First-principles data

surface-hydroxylated m-HfO2(-111) (2.3 OH_t and 2.3 OH_br per nm²), surface O atom (bonded to 2 Hf, and to W of the adsorbate; 0.6 Å below the adsorbate-free surface's top heavy atom) beside intact adsorbed WCl6, coverage 0.76 per nm² / r²SCAN+rVV10 (remark: at best metastable, as a reacted form is lower; a bond of the surface opens) / shortest O–Hf bond length: 2.30 Å / longest O-Hf bond distance: 2.65 Å / substrate–adsorbate bond distance d(O–W): 1.85 Å